DFT results

formula  space group  system  functional  remark  result
HfTi2VSi8  P1, No. 1  neutral antisite vanadium on the Si sublattice (next to 2 Hf, 2 Si and 4 Ti), 36-atom host supercell  r2SCAN+SOC  -  DOS within ~0.4 eV of EF 0.381 states/eV per atom
SrRh6GeAs3  P-6m2, No. 187  point defect V(Rh)[0] (11-fold site), vs. pure elements, 33 atoms/cell  DFT (r2SCAN)  -  E_form 1.33 eV
Ag2Ga2Se3Te  C2, No. 5  point defect Sb(Se) (site 1 of 2), 1 of 12 replaced  PET-OMat-S (machine-learned potential)  -  substitutional energy 1.41 eV
YScTa2Ir4Sb4  Pm, No. 6  -  TPSS  doubtful: it includes the strain energy of another functional's geometry  formation energy -0.69 eV/atom
PbCd2SeTe2  Cm, No. 8  (010)-oriented surface, 9.0 Å thick film  DFT (LDA)  doubtful: it includes the strain energy of another functional's geometry  surface energy 0.31 J m⁻²
TaPd23Sn8  P4/mmm, No. 123  -  DFT (r2SCAN)  -  lattice parameter along the a axis 8.061 Å; c 7.967 Å
LaPdBi2  P4/nmm, No. 129  (101)-oriented surface, 8.4 Å thick film  BLYP  -  calculated band gap 0.00 eV
Ra2LaMoO6  I4/mmm  N substituting for O, 1 in 18  r2SCAN+SOC  -  DOS within ~0.4 eV of EF 0.330 states/eV per atom
La3Si2N3O4  I-4m2, No. 119  -  hybrid DFT (HSE06)  -  calculated largest spacing between adjacent energy levels near the Fermi level 2.205 eV; calculated electronic gap between occupied and empty levels 2.205 eV
SrZnO2  P3_121, No. 152  -  MACE-MPA-0+D3(BJ) (machine-learned potential)  -  minimum optical phonon frequency ω_min at the Γ point (imaginary modes negative) 39.81 1/cm
Ti3WNi2  P4/mmm, No. 123  -  EAM (force field)  doubtful: it relaxed to a cell whose proportions differ from the given one's by over 8%  Voigt–Reuss–Hill shear modulus 59.13 GPa; VRH-averaged elastic modulus E 156.8 GPa; elastic tensor component C11 198.7 GPa; elastic tensor component C12 127.6 GPa; elastic tensor component C13 131.6 GPa; elastic tensor component C33 175.9 GPa
Ba3Cu2O5  Immm, No. 71  (010)-oriented surface, 6.1 Å thick film  BEEF-vdW  doubtful: it includes the strain energy of another functional's geometry  surface energy 0.70 J m⁻²
BaZnAlSi2  I-4m2, No. 119  (100)-oriented surface, 6.7 Å thick film  MS0  -  workfunction 3.35 eV
GaB3N2P2  Cm, No. 8  point defect Ga(P)[0] (next to 3 B), vs. pure elements, 32 atoms/cell  rVV10  -  E_form 1.32 eV
V2TaNb2C5  C2/m, No. 12  point defect H(i)[0], 30-atom host supercell  hybrid DFT (HSE06)  -  DOS within ~0.4 eV of EF 0.302 states/eV per atom
ZrTaIr2  P4/mmm, No. 123  (110)-oriented surface, 8.4 Å thick film  hybrid DFT (HSE06)  -  DOS within ~0.2 eV of EF 0.662 states/eV per atom
Sc2Ti2Sn2N  I4/mmm, No. 139  (001)-oriented surface, 22.1 Å thick film  hybrid DFT (HSE06)  -  DOS within ~0.2 eV of EF 0.481 states/eV per atom
Ti5NbAl6  Immm, No. 71  (001)-oriented surface, 11.9 Å thick film  DFT (PBEsol)  -  DOS within ~0.2 eV of EF 0.802 states/eV per atom
Ca3Al4Sn2  P31m, No. 157  -  r2SCAN+SOC  -  DOS within ~0.4 eV of EF 0.313 states/eV per atom
K2NaRhH6  P-3m1, No. 164  point defect V(H)[0], 30-atom host supercell  LAK  -  net spin magnetisation per cell 1 Bohr magnetons; maximum spin magnetic moment on a single atom 0.317 Bohr magnetons
Cs2MoF6  P-3m1, No. 164  point defect Rb(Cs), 1 of 6 replaced  hybrid DFT (HSE06)  doubtful: the cells may differ in a second way, such as a distortion that only some of them made, so their differences needn't come from the stated change  substitutional energy 0.04 eV
Ti3Sn  Pm-3m, No. 221  point defect Sc(Ti), 16.7% Sc doping  DFT (PBEsol)  -  DOS within ~0.4 eV of EF 1.448 states/eV per atom
TaNb6Mo2  C2/m  -  DFT (PBEsol)  -  DOS within ~0.2 eV of EF 1.061 states/eV per atom
Zr3Pt4  R-3  Al substituting for Pt (site 1 of 3), 1 in 16  DFT (r2SCAN)  -  DOS within ~0.4 eV of EF 0.579 states/eV per atom